Simulation summary

| Compound | Symmetry | System | Functional | Remark | Substitution energy [eV] |
|---|---|---|---|---|---|
| Li2BaMg2Si2 | R-3m | gold-on-lithium substitution, on 1 of 14 sublattice sites | GGA-PBEsol | - | -0.49 |
| PtNi2Cu3Al6 | P4mm | Pd substituting for Ni (site 1 of 2), 1 in 8 | MACE-MPA-0 (machine-learned potential) | - | -0.34 |
| Au5Ag5Sn2 | C2/m | Pd substituting for Au (next to 7 Ag, 3 Au and 2 Sn), 1 in 15 | GGA-PBEsol | doubtful | -0.35 |
| Ag3NO3Se | R3c | antimony-on-selenium substitution, on 1 of 4 sublattice sites | MACE-MPA-0 (machine-learned potential) | - | -1.25 |